Relaxed structures from a DFT study of interstitial N at the Si core of the basal 90° Shockley partial in SiC (P63mc)

They can include metastable forms and reference structures, such as a clean host or a free molecule. Learned potentials proposed many of the starting structures, and made any amorphous part.

The defect in the dipole's cell (C448NSi448, charge +1), relaxed in r2SCAN:
897
Lattice="19.5527 -20.1928 -1.5565 17.7566 20.1928 1.5522 0 0 12.3107" pbc="T T T"
Si 8.972 -2.385 -0.185
C 8.887 -5.503 -0.065
C 17.586 -17.96 -0.019
Si 19.38 -17.338 -0.012
C 19.459 -15.447 -0.014
Si 15.954 -14.778 -0.02
Si 21.249 -14.823 -0.013
C 15.978 -12.894 -0.018
C 21.285 -12.922 -0.013
Si 14.214 -12.262 -0.019
Si 19.515 -12.286 -0.013
Si 24.854 -12.313 -0.018
C 14.207 -10.394 -0.018
C 19.52 -10.396 -0.011
C 24.864 -10.402 -0.011
Si 12.43 -9.785 -0.022
Si 17.743 -9.762 -0.012
Si 23.082 -9.76 -0.008
Si 28.431 -9.762 -0.011
C 12.41 -7.913 -0.023
C 17.718 -7.872 -0.009
C 23.072 -7.85 -0.003
C 28.437 -7.829 -0.003
Si 8.881 -7.351 -0.04
Si 14.169 -7.279 -0.014
Si 19.486 -7.243 -0.005
Si 24.853 -7.206 0
Si 30.225 -7.197 -0.005
C 14.128 -5.403 -0.007
C 19.432 -5.353 0.001
C 24.824 -5.295 0.007
C 30.242 -5.264 0
Si 10.642 -4.885 -0.02
Si 5.406 -4.813 -0.023
Si 15.872 -4.747 -0.001
Si 21.196 -4.713 0.005
Si 32.062 -4.673 -0.001
Si 26.608 -4.619 0.024
C 10.651 -3.055 -0.007
C 5.487 -2.927 -0.02
C 15.773 -2.856 0.01
C 21.083 -2.818 0.01
C 26.536 -2.689 0.037
C 32.123 -2.747 -0.005
Si 13.987 -2.253 0.009
Si 3.787 -2.239 0.009
Si 19.265 -2.203 0.011
Si 24.664 -2.139 0.03
Si 30.321 -2.092 0.022
C 13.787 -0.365 0.034
C 19.061 -0.317 0.02
C 36.006 -0.299 -0.01
Si 17.245 0.31 0.024
Si 22.574 0.349 0.036
C 4.052 -0.347 0.069
C 24.408 -0.259 0.054
Si 5.932 0.242 0.122
Si 11.992 0.229 0.075
C 28.315 -0.175 0.973
Si 9.406 0.205 1.203
C 8.069 -3.028 1.362
Si 29.95 0.469 1.444
C 8.97 2.095 1.415
C 20.234 -17.98 1.53
C 22.122 -15.467 1.528
C 16.81 -15.428 1.519
Si 23.923 -14.853 1.522
Si 18.59 -14.805 1.524
C 13.331 -12.876 1.517
C 18.625 -12.911 1.525
C 23.954 -12.942 1.523
Si 16.861 -12.276 1.523
Si 22.18 -12.298 1.526
C 11.55 -10.407 1.517
C 16.86 -10.395 1.525
C 22.189 -10.399 1.529
C 27.538 -10.411 1.526
Si 9.773 -9.805 1.512
Si 15.085 -9.77 1.523
Si 20.407 -9.764 1.53
Si 25.758 -9.76 1.53
C 9.763 -7.942 1.505
C 15.061 -7.89 1.524
C 20.387 -7.865 1.534
C 25.756 -7.838 1.537
Si 11.528 -7.322 1.522
Si 16.822 -7.254 1.53
Si 22.162 -7.233 1.537
Si 27.54 -7.189 1.54
C 6.254 -5.457 1.513
C 11.506 -5.462 1.528
C 16.77 -5.37 1.537
C 22.113 -5.338 1.543
Si 8.027 -4.876 1.455
Si 13.239 -4.785 1.531
Si 18.524 -4.728 1.541
Si 23.887 -4.69 1.548
C 2.884 -2.872 1.54
C 13.166 -2.895 1.546
C 18.412 -2.835 1.549
Si 6.37 -2.359 1.526
Si 11.394 -2.31 1.528
Si 33.107 -2.169 1.535
C 1.342 -0.317 1.549
C 33.376 -0.275 1.511
Si 35.18 0.343 1.53
C 3.355 2.193 1.549
C 19.74 2.216 1.55
C 25.001 2.276 1.545
C 30.121 2.339 1.499
Si 5.185 2.795 1.544
Si 10.755 2.757 1.518
Si 21.485 2.857 1.548
Si 26.724 2.917 1.519
Si 31.886 2.931 1.524
C 5.251 4.696 1.536
C 10.69 4.66 1.534
C 16.072 4.713 1.546
C 21.407 4.742 1.543
C 26.693 4.8 1.524
C 31.94 4.804 1.525
Si 7.059 5.306 1.51
Si 12.472 5.317 1.543
Si 17.841 5.355 1.545
Si 23.158 5.39 1.538
Si 28.435 5.465 1.524
C 7.078 7.228 1.529
C 12.445 7.229 1.543
C 17.8 7.25 1.543
C 23.124 7.271 1.535
C 28.429 7.326 1.528
Si 10.655 7.854 1.541
Si 16.014 7.871 1.545
Si 21.346 7.883 1.539
Si 26.655 7.917 1.529
C 10.657 9.775 1.546
C 16.006 9.767 1.545
C 21.331 9.761 1.539
C 26.645 9.776 1.527
Si 14.228 10.406 1.547
Si 19.559 10.394 1.542
Si 24.868 10.383 1.532
C 24.865 12.249 1.531
C 19.57 12.286 1.544
Si 16.037 12.932 1.548
Si 21.346 12.897 1.54
C 21.386 14.78 1.542
Si 17.887 15.45 1.55
C 27.536 -5.267 1.553
Si 29.348 -4.633 1.559
C 23.778 -2.793 1.555
C 29.374 -2.712 1.571
Si 16.61 -2.217 1.552
Si 21.944 -2.188 1.552
Si 27.486 -2.026 1.577
C 11.155 -0.42 1.596
C 16.397 -0.331 1.57
C 21.72 -0.304 1.554
Si 3.152 0.302 1.566
Si 14.573 0.286 1.591
Si 19.911 0.324 1.553
Si 25.278 0.4 1.597
C 14.387 2.179 1.555
Si 16.159 2.822 1.552
C 14.247 12.316 1.551
C 16.088 14.828 1.551
C 17.996 17.348 1.555
Si 16.25 17.997 1.553
C 6.743 -0.523 1.758
C 27.079 -0.224 1.903
C 8.275 -0.527 2.471
Si 8.806 -2.357 2.906
Si 8.881 -7.338 3.04
C 8.876 -5.479 3.018
Si 10.615 -4.829 3.049
C 30.776 -0.233 2.955
Si 32.548 0.374 3.039
Si 7.944 2.718 2.973
C 7.957 4.641 3.028
C 17.575 -17.962 3.057
Si 19.37 -17.34 3.064
C 19.454 -15.448 3.063
Si 15.952 -14.78 3.058
Si 21.245 -14.823 3.064
C 15.977 -12.897 3.061
C 21.283 -12.923 3.065
Si 14.211 -12.271 3.059
Si 19.513 -12.288 3.065
Si 24.856 -12.316 3.06
C 14.207 -10.401 3.061
C 19.519 -10.397 3.068
C 24.865 -10.405 3.067
Si 12.432 -9.791 3.056
Si 17.742 -9.765 3.066
Si 23.081 -9.765 3.07
Si 28.431 -9.764 3.067
C 12.417 -7.924 3.055
C 17.717 -7.874 3.069
C 23.067 -7.858 3.075
C 28.437 -7.834 3.077
Si 14.171 -7.28 3.062
Si 19.486 -7.244 3.073
Si 24.847 -7.217 3.078
Si 30.227 -7.205 3.081
C 14.13 -5.404 3.066
C 19.431 -5.354 3.08
C 24.81 -5.316 3.087
C 30.249 -5.285 3.092
Si 5.406 -4.819 3.063
Si 15.871 -4.745 3.076
Si 21.195 -4.715 3.084
Si 26.596 -4.656 3.099
Si 32.072 -4.69 3.079
C 5.492 -2.941 3.072
C 10.573 -2.935 3.058
C 15.769 -2.852 3.086
C 21.082 -2.82 3.091
C 26.518 -2.773 3.112
C 32.155 -2.788 3.079
Si 3.781 -2.249 3.08
Si 13.978 -2.246 3.091
Si 19.265 -2.203 3.089
Si 24.661 -2.16 3.093
Si 30.37 -2.107 3.067
C 3.969 -0.351 3.11
C 13.701 -0.365 3.146
C 19.065 -0.317 3.089
C 24.368 -0.275 3.088
C 36.004 -0.301 3.076
Si 5.765 0.24 3.146
Si 0.508 0.322 3.093
Si 17.256 0.311 3.096
Si 22.557 0.342 3.084
C 6.07 2.13 3.067
C 11.665 2.121 3.089
C 17.079 2.204 3.088
C 22.379 2.234 3.083
C 32.711 2.263 3.058
C 27.559 2.381 3.112
Si 2.492 2.83 3.091
Si 13.457 2.783 3.094
Si 18.834 2.84 3.085
Si 24.11 2.892 3.076
Si 34.492 2.878 3.068
Si 29.295 3.003 3.056
C 13.38 4.682 3.084
C 18.747 4.728 3.082
C 24.05 4.771 3.075
C 29.313 4.852 3.056
Si 9.761 5.278 3.068
Si 15.16 5.336 3.085
Si 20.506 5.37 3.078
Si 25.799 5.424 3.06
Si 31.079 5.447 3.065
C 9.759 7.208 3.078
C 15.123 7.24 3.084
C 20.466 7.258 3.077
C 25.778 7.295 3.064
Si 7.979 7.861 3.072
Si 13.334 7.862 3.084
Si 18.685 7.877 3.08
Si 24 7.897 3.07
Si 29.314 7.925 3.068
C 13.331 9.771 3.086
C 18.672 9.764 3.081
C 23.986 9.764 3.071
Si 11.551 10.421 3.085
Si 16.898 10.4 3.083
Si 22.212 10.387 3.076
C 11.563 12.35 3.091
C 16.916 12.3 3.086
C 22.216 12.268 3.078
Si 18.698 12.917 3.084
Si 23.989 12.868 3.07
Si 13.36 12.958 3.087
C 18.749 14.808 3.086
C 13.4 14.865 3.089
Si 20.536 15.427 3.083
Si 15.215 15.47 3.089
C 15.316 17.37 3.089
Si 18.907 17.979 3.094
Si 11.822 0.221 3.191
Si 27.726 0.551 3.47
Si 8.339 0.213 4.294
Si 29.921 0.515 4.426
C 8.055 -3.007 4.496
C 8.798 2.081 4.504
C 20.229 -17.979 4.603
Si 22.039 -17.36 4.608
C 22.12 -15.466 4.602
C 16.805 -15.433 4.597
Si 23.922 -14.852 4.597
Si 18.587 -14.808 4.602
C 13.324 -12.889 4.595
C 18.623 -12.913 4.603
C 23.954 -12.942 4.599
Si 16.859 -12.279 4.601
Si 22.179 -12.299 4.603
C 11.55 -10.409 4.593
C 16.859 -10.397 4.604
C 22.189 -10.4 4.608
C 27.538 -10.414 4.603
Si 9.773 -9.806 4.586
Si 15.085 -9.771 4.6
Si 20.408 -9.764 4.607
Si 25.758 -9.763 4.608
C 9.764 -7.944 4.577
C 15.06 -7.889 4.602
C 20.387 -7.864 4.612
C 25.756 -7.842 4.616
Si 11.527 -7.319 4.585
Si 16.821 -7.254 4.608
Si 22.163 -7.232 4.615
Si 27.541 -7.197 4.621
C 6.254 -5.463 4.595
C 11.505 -5.456 4.581
C 16.768 -5.37 4.614
C 22.115 -5.335 4.623
C 27.53 -5.274 4.637
Si 8.018 -4.867 4.554
Si 13.246 -4.795 4.605
Si 18.522 -4.728 4.619
Si 23.89 -4.688 4.628
Si 29.325 -4.616 4.618
C 2.885 -2.866 4.62
C 13.181 -2.916 4.618
C 18.409 -2.835 4.625
C 23.788 -2.783 4.645
C 29.317 -2.63 4.615
Si 11.414 -2.363 4.629
Si 6.374 -2.3 4.608
Si 16.61 -2.217 4.625
Si 21.942 -2.184 4.632
Si 33.114 -2.173 4.606
C 1.354 -0.318 4.642
C 16.41 -0.331 4.632
C 21.709 -0.299 4.624
C 33.345 -0.278 4.59
Si 14.598 0.288 4.646
Si 19.9 0.325 4.627
Si 35.153 0.341 4.609
C 3.369 2.187 4.633
C 14.403 2.181 4.627
C 19.732 2.217 4.623
C 24.965 2.279 4.634
C 30.13 2.365 4.586
Si 10.686 2.684 4.602
Si 5.205 2.78 4.628
Si 16.166 2.825 4.626
Si 21.474 2.86 4.616
Si 31.888 2.932 4.598
Si 26.669 2.985 4.62
C 10.658 4.62 4.613
C 5.258 4.685 4.616
C 16.077 4.714 4.623
C 21.403 4.745 4.615
C 26.668 4.836 4.617
C 31.938 4.804 4.603
Si 7.066 5.292 4.589
Si 12.455 5.296 4.62
Si 17.844 5.356 4.621
Si 23.149 5.406 4.603
Si 28.433 5.45 4.603
C 7.081 7.219 4.607
C 12.438 7.217 4.621
C 17.802 7.251 4.62
C 23.121 7.282 4.607
C 28.43 7.315 4.607
Si 10.654 7.854 4.618
Si 16.015 7.871 4.621
Si 21.343 7.887 4.614
Si 26.654 7.914 4.602
C 10.657 9.773 4.622
C 16.006 9.768 4.622
C 21.328 9.764 4.616
C 26.644 9.773 4.602
Si 14.228 10.407 4.623
Si 19.557 10.395 4.62
Si 24.868 10.384 4.608
C 14.246 12.317 4.625
C 19.569 12.286 4.622
C 24.866 12.254 4.607
Si 16.037 12.932 4.625
Si 21.344 12.897 4.618
C 16.088 14.828 4.626
C 21.385 14.778 4.62
Si 17.887 15.451 4.626
C 17.997 17.35 4.631
Si 16.248 17.995 4.63
Si 27.349 -2.104 4.66
C 6.592 -0.404 4.688
Si 3.178 0.297 4.667
Si 25.08 0.382 4.655
C 11.026 -0.533 4.84
C 26.825 -0.253 4.857
C 9.483 -0.554 5.515
Si 8.972 -2.386 5.971
C 17.578 -17.963 6.131
Si 19.373 -17.341 6.14
C 19.457 -15.449 6.14
Si 15.945 -14.79 6.135
Si 21.247 -14.825 6.142
C 15.971 -12.902 6.138
C 21.284 -12.924 6.143
Si 14.208 -12.272 6.134
Si 19.514 -12.288 6.141
Si 24.854 -12.315 6.138
C 14.204 -10.4 6.136
C 19.52 -10.397 6.144
C 24.864 -10.404 6.146
Si 12.429 -9.785 6.132
Si 17.742 -9.764 6.142
Si 23.082 -9.762 6.147
Si 28.433 -9.769 6.145
C 12.41 -7.913 6.131
C 17.717 -7.872 6.146
Si 8.881 -7.352 6.115
Si 14.169 -7.279 6.141
Si 30.23 -7.212 6.144
C 8.887 -5.504 6.09
C 14.128 -5.403 6.148
C 30.254 -5.29 6.143
Si 10.642 -4.885 6.135
Si 5.405 -4.813 6.132
Si 32.074 -4.691 6.147
C 10.651 -3.055 6.148
C 5.486 -2.927 6.136
C 32.153 -2.784 6.139
Si 30.369 -2.115 6.126
C 35.989 -0.301 6.149
C 30.645 -0.22 6.056
Si 32.489 0.375 6.106
C 11.693 2.122 6.145
C 32.699 2.258 6.136
Si 7.956 2.722 6.092
Si 24.058 2.943 6.143
Si 29.277 2.95 6.14
Si 34.485 2.872 6.146
C 7.96 4.644 6.127
C 24.031 4.807 6.143
C 29.296 4.816 6.145
Si 9.762 5.282 6.147
Si 31.068 5.429 6.143
Si 25.778 5.461 6.14
C 25.77 7.319 6.143
Si 7.979 7.859 6.149
Si 23.992 7.906 6.147
Si 29.313 7.925 6.145
C 23.982 9.77 6.148
Si 23.989 12.865 6.149
C 23.07 -7.853 6.153
C 28.441 -7.843 6.154
Si 19.485 -7.243 6.151
Si 24.852 -7.213 6.156
C 19.43 -5.353 6.157
C 24.82 -5.303 6.167
Si 15.872 -4.746 6.154
Si 21.192 -4.713 6.161
Si 26.609 -4.65 6.187
C 15.773 -2.855 6.165
C 21.074 -2.817 6.167
C 26.551 -2.719 6.24
Si 13.988 -2.252 6.164
Si 3.786 -2.239 6.165
Si 19.258 -2.2 6.166
Si 24.642 -2.138 6.202
C 13.789 -0.365 6.189
C 4.052 -0.347 6.226
C 19.052 -0.314 6.169
C 24.28 -0.256 6.199
Si 11.993 0.23 6.23
Si 0.491 0.323 6.166
Si 17.241 0.311 6.176
Si 22.496 0.353 6.179
C 6.101 2.139 6.184
C 17.073 2.204 6.168
C 22.35 2.245 6.161
C 27.505 2.363 6.181
Si 13.47 2.795 6.158
Si 18.83 2.841 6.164
C 13.386 4.689 6.159
C 18.747 4.728 6.16
Si 15.164 5.339 6.16
Si 20.505 5.371 6.156
C 9.761 7.21 6.155
C 15.126 7.241 6.16
C 20.467 7.26 6.155
Si 13.336 7.86 6.159
Si 18.685 7.877 6.158
C 13.334 9.768 6.161
C 18.672 9.765 6.159
Si 11.554 10.413 6.162
Si 16.897 10.4 6.161
Si 22.209 10.39 6.154
C 11.57 12.333 6.167
C 16.914 12.3 6.164
C 22.214 12.269 6.155
Si 18.697 12.919 6.161
Si 13.364 12.95 6.166
C 18.748 14.81 6.164
C 13.408 14.853 6.169
Si 20.535 15.429 6.162
Si 15.217 15.468 6.167
C 15.321 17.368 6.167
Si 18.908 17.98 6.174
Si 5.932 0.242 6.278
Si 27.25 0.554 6.426
Si 9.407 0.205 7.359
C 8.069 -3.028 7.518
Si 8.027 -4.877 7.61
C 8.97 2.095 7.57
C 20.233 -17.98 7.683
C 22.122 -15.468 7.682
C 16.811 -15.428 7.673
Si 23.923 -14.853 7.677
Si 18.591 -14.805 7.676
C 13.325 -12.882 7.673
C 18.625 -12.911 7.679
C 23.954 -12.942 7.679
Si 16.861 -12.275 7.675
Si 22.18 -12.298 7.681
C 11.55 -10.405 7.671
C 16.86 -10.395 7.678
C 22.189 -10.398 7.685
C 27.539 -10.413 7.683
Si 9.772 -9.803 7.669
Si 15.085 -9.771 7.676
Si 20.408 -9.763 7.684
Si 25.759 -9.762 7.685
C 9.763 -7.941 7.661
C 15.061 -7.89 7.678
C 20.387 -7.864 7.689
C 25.759 -7.84 7.693
Si 11.528 -7.322 7.677
Si 16.822 -7.254 7.685
Si 22.162 -7.232 7.692
Si 27.546 -7.202 7.695
C 6.253 -5.457 7.669
C 11.507 -5.462 7.684
C 16.769 -5.37 7.692
C 22.112 -5.336 7.699
C 27.553 -5.282 7.705
Si 13.239 -4.784 7.686
Si 18.522 -4.726 7.697
Si 23.883 -4.688 7.703
Si 29.379 -4.668 7.697
C 2.881 -2.871 7.696
C 13.166 -2.894 7.701
C 18.41 -2.832 7.706
C 23.762 -2.791 7.714
C 29.451 -2.765 7.697
Si 6.37 -2.359 7.681
Si 11.395 -2.309 7.684
Si 16.608 -2.215 7.708
Si 21.925 -2.181 7.709
Si 33.1 -2.172 7.683
Si 27.651 -2.146 7.713
C 1.338 -0.317 7.703
C 16.399 -0.329 7.727
C 21.677 -0.296 7.714
C 28.223 -0.282 7.716
C 33.315 -0.274 7.664
Si 3.15 0.302 7.721
Si 14.574 0.286 7.747
Si 19.885 0.327 7.712
Si 35.143 0.341 7.681
Si 29.945 0.402 7.664
Si 25.039 0.564 7.701
C 3.354 2.192 7.704
C 14.388 2.179 7.711
C 19.727 2.219 7.705
C 30.094 2.283 7.675
C 24.903 2.41 7.699
Si 5.184 2.795 7.699
Si 10.756 2.757 7.673
Si 16.16 2.822 7.708
Si 21.466 2.867 7.702
Si 31.87 2.902 7.676
Si 26.641 3.051 7.687
C 5.251 4.695 7.691
C 10.691 4.66 7.689
C 16.073 4.713 7.702
C 21.399 4.749 7.697
C 31.924 4.782 7.683
C 26.661 4.879 7.685
Si 7.059 5.305 7.665
Si 12.473 5.316 7.698
Si 17.843 5.354 7.701
Si 23.144 5.41 7.693
Si 28.432 5.464 7.679
C 7.079 7.227 7.685
C 12.446 7.227 7.699
C 17.802 7.25 7.698
C 23.12 7.285 7.69
C 28.43 7.324 7.683
Si 10.657 7.852 7.696
Si 16.015 7.87 7.7
Si 21.341 7.888 7.694
Si 26.652 7.924 7.682
C 10.659 9.771 7.701
C 16.006 9.767 7.701
C 21.327 9.765 7.694
C 26.645 9.781 7.681
Si 14.228 10.404 7.702
Si 19.556 10.396 7.698
Si 24.865 10.384 7.687
C 14.246 12.314 7.706
C 19.568 12.287 7.7
C 24.864 12.25 7.686
Si 16.036 12.932 7.704
Si 21.344 12.899 7.695
C 16.087 14.828 7.706
C 21.385 14.781 7.697
Si 17.885 15.451 7.705
C 17.993 17.349 7.71
Si 16.244 17.996 7.707
C 11.156 -0.42 7.751
C 6.744 -0.524 7.913
C 8.276 -0.527 8.627
Si 27.282 0.562 9.011
Si 8.806 -2.357 9.061
Si 7.944 2.718 9.128
C 17.581 -17.959 9.211
Si 19.376 -17.337 9.219
C 19.457 -15.446 9.217
Si 15.964 -14.767 9.211
Si 21.247 -14.822 9.219
C 15.983 -12.888 9.216
C 21.284 -12.921 9.22
Si 14.214 -12.266 9.211
Si 19.514 -12.286 9.219
Si 24.856 -12.315 9.216
C 14.208 -10.398 9.213
C 19.519 -10.396 9.222
C 24.866 -10.403 9.223
Si 12.432 -9.789 9.211
Si 17.742 -9.763 9.22
Si 23.083 -9.761 9.225
Si 28.432 -9.765 9.224
C 12.416 -7.923 9.21
C 17.717 -7.872 9.224
C 23.072 -7.85 9.23
C 28.439 -7.834 9.235
Si 8.88 -7.338 9.196
Si 14.171 -7.28 9.216
Si 19.486 -7.242 9.228
Si 24.854 -7.208 9.232
Si 30.229 -7.207 9.24
C 8.876 -5.479 9.173
C 14.13 -5.404 9.221
C 19.431 -5.353 9.235
C 24.824 -5.296 9.237
Si 5.406 -4.819 9.218
Si 10.615 -4.829 9.204
Si 15.871 -4.744 9.231
Si 21.194 -4.711 9.24
Si 32.076 -4.689 9.235
Si 26.612 -4.637 9.225
C 5.492 -2.941 9.227
C 10.573 -2.935 9.213
C 15.769 -2.852 9.243
C 21.077 -2.816 9.25
C 32.159 -2.783 9.238
C 26.561 -2.705 9.201
Si 3.781 -2.249 9.235
Si 13.978 -2.246 9.246
Si 19.261 -2.2 9.248
Si 24.653 -2.131 9.222
Si 30.385 -2.108 9.244
C 35.992 -0.3 9.224
C 24.312 -0.245 9.233
C 30.718 -0.217 9.246
Si 0.503 0.323 9.244
Si 22.512 0.356 9.242
Si 32.529 0.382 9.218
C 6.07 2.13 9.222
C 11.666 2.121 9.245
C 17.078 2.204 9.247
C 22.351 2.247 9.244
C 32.717 2.265 9.213
C 27.511 2.377 9.198
Si 2.491 2.83 9.245
Si 13.457 2.783 9.25
Si 18.832 2.842 9.246
Si 34.497 2.878 9.219
Si 29.288 2.97 9.204
C 7.957 4.641 9.183
C 13.381 4.682 9.24
C 18.748 4.729 9.241
C 24.03 4.81 9.243
C 29.299 4.83 9.216
Si 9.762 5.278 9.223
Si 15.161 5.336 9.241
Si 20.506 5.372 9.24
Si 31.073 5.438 9.221
Si 25.775 5.471 9.226
C 9.76 7.208 9.234
C 15.125 7.24 9.239
C 20.467 7.26 9.235
C 25.768 7.326 9.223
Si 7.979 7.859 9.228
Si 13.335 7.861 9.24
Si 18.685 7.878 9.237
Si 23.991 7.908 9.23
Si 29.314 7.929 9.221
C 13.332 9.77 9.242
C 18.672 9.765 9.237
C 23.981 9.772 9.228
Si 11.552 10.419 9.242
Si 16.897 10.4 9.239
Si 22.209 10.391 9.232
C 11.565 12.346 9.248
C 16.914 12.3 9.242
C 22.214 12.271 9.233
Si 18.696 12.918 9.24
Si 23.988 12.869 9.225
Si 13.362 12.954 9.245
C 18.747 14.809 9.242
C 13.402 14.858 9.247
Si 20.535 15.427 9.239
Si 15.214 15.47 9.245
C 15.312 17.372 9.246
Si 18.904 17.979 9.249
C 30.254 -5.282 9.253
C 3.97 -0.351 9.263
C 13.702 -0.364 9.302
C 19.062 -0.314 9.257
Si 5.765 0.239 9.301
Si 11.822 0.221 9.346
Si 17.254 0.312 9.258
Si 24.057 2.946 9.254
Si 8.339 0.213 10.449
C 26.848 -0.232 10.596
C 11.55 -10.406 10.749
Si 9.773 -9.805 10.744
C 9.764 -7.943 10.734
Si 11.527 -7.319 10.741
C 11.505 -5.456 10.737
Si 8.018 -4.867 10.709
C 8.055 -3.006 10.651
C 8.798 2.081 10.659
C 30.185 2.414 10.748
Si 26.661 3.016 10.745
Si 31.926 2.966 10.747
C 26.664 4.859 10.746
Si 7.066 5.292 10.745
C 20.233 -17.977 10.758
C 22.122 -15.465 10.757
C 16.814 -15.425 10.752
Si 23.923 -14.851 10.752
Si 18.594 -14.803 10.757
C 13.332 -12.869 10.751
C 18.627 -12.91 10.758
C 23.954 -12.941 10.754
Si 16.863 -12.272 10.756
Si 22.18 -12.297 10.758
C 16.861 -10.392 10.759
C 22.19 -10.397 10.762
C 27.538 -10.411 10.759
Si 15.085 -9.768 10.755
Si 20.408 -9.762 10.762
Si 25.759 -9.758 10.763
C 15.06 -7.887 10.757
C 20.389 -7.862 10.766
C 25.758 -7.833 10.77
Si 16.822 -7.254 10.763
Si 22.166 -7.228 10.77
Si 27.541 -7.182 10.772
C 6.254 -5.463 10.75
C 16.769 -5.37 10.77
C 22.12 -5.33 10.776
C 27.53 -5.242 10.78
Si 13.246 -4.795 10.761
Si 18.522 -4.727 10.775
Si 23.896 -4.678 10.779
Si 29.33 -4.601 10.78
C 2.885 -2.865 10.776
C 13.18 -2.916 10.773
C 18.41 -2.835 10.784
C 23.801 -2.771 10.781
C 29.325 -2.59 10.778
Si 11.413 -2.363 10.784
Si 6.374 -2.299 10.763
Si 16.61 -2.217 10.783
Si 21.949 -2.181 10.785
Si 33.11 -2.168 10.768
Si 27.37 -2.064 10.778
C 6.592 -0.403 10.843
C 1.355 -0.317 10.792
C 16.409 -0.331 10.792
C 21.729 -0.295 10.801
C 33.354 -0.272 10.754
Si 3.179 0.297 10.82
Si 14.598 0.288 10.803
Si 19.909 0.326 10.796
Si 35.168 0.345 10.763
Si 25.106 0.401 10.79
Si 30.021 0.575 10.783
C 3.368 2.187 10.788
C 14.403 2.181 10.784
C 19.734 2.218 10.788
C 24.966 2.292 10.766
Si 10.686 2.684 10.757
Si 5.205 2.781 10.783
Si 16.166 2.825 10.784
Si 21.476 2.861 10.79
C 10.658 4.62 10.769
C 5.258 4.685 10.771
C 16.077 4.714 10.78
C 21.403 4.745 10.781
C 31.956 4.827 10.76
Si 12.455 5.296 10.775
Si 17.844 5.356 10.779
Si 23.149 5.408 10.783
Si 28.43 5.466 10.754
C 7.081 7.22 10.763
C 12.438 7.217 10.776
C 17.802 7.251 10.776
C 23.121 7.283 10.774
C 28.43 7.326 10.758
Si 10.654 7.854 10.774
Si 16.015 7.872 10.777
Si 21.342 7.887 10.775
Si 26.652 7.92 10.764
C 10.658 9.774 10.779
C 16.006 9.768 10.778
C 21.328 9.764 10.772
C 26.643 9.777 10.761
Si 14.228 10.408 10.78
Si 19.557 10.396 10.776
Si 24.867 10.386 10.766
C 14.246 12.319 10.785
C 19.569 12.286 10.777
C 24.865 12.255 10.763
Si 16.036 12.933 10.782
Si 21.344 12.897 10.774
C 16.087 14.83 10.784
C 21.384 14.778 10.776
Si 17.886 15.452 10.783
C 17.993 17.351 10.788
Si 16.243 17.996 10.785
C 11.025 -0.533 10.995
C 9.482 -0.554 11.67
Si 27.954 0.64 11.758
C 27.562 2.401 12.219
Si 7.955 2.722 12.247
N 30.841 -0.171 12.276
Si 0.501 0.325 12.319
Si 32.596 0.392 12.293
C 6.1 2.139 12.339
C 11.693 2.122 12.301
C 17.076 2.203 12.326
C 22.381 2.237 12.324
C 32.718 2.269 12.295
Si 2.489 2.834 12.32
Si 13.469 2.795 12.313
Si 18.833 2.839 12.325
Si 24.11 2.894 12.325
Si 34.504 2.882 12.305
Si 29.303 3.032 12.278
C 7.96 4.644 12.283
C 13.385 4.689 12.315
C 18.747 4.727 12.319
C 24.051 4.774 12.312
C 29.316 4.872 12.293
Si 9.762 5.282 12.303
Si 15.163 5.339 12.316
Si 20.506 5.369 12.317
Si 25.796 5.433 12.308
Si 31.085 5.457 12.299
C 9.76 7.211 12.311
C 15.125 7.242 12.316
C 20.466 7.258 12.313
C 25.777 7.302 12.304
Si 7.979 7.861 12.305
Si 13.335 7.861 12.314
Si 18.685 7.877 12.315
Si 23.999 7.899 12.309
Si 29.315 7.928 12.301
C 13.332 9.77 12.317
C 18.672 9.765 12.315
C 23.985 9.766 12.306
Si 11.553 10.418 12.32
Si 16.898 10.4 12.317
Si 22.212 10.388 12.31
C 11.568 12.342 12.329
C 16.915 12.3 12.319
C 22.216 12.268 12.311
Si 18.697 12.918 12.317
Si 23.989 12.866 12.304
Si 13.362 12.957 12.326
C 18.748 14.81 12.319
C 13.404 14.865 12.332
Si 20.536 15.429 12.318
Si 15.216 15.47 12.325
C 15.317 17.372 12.328
Si 18.908 17.98 12.329
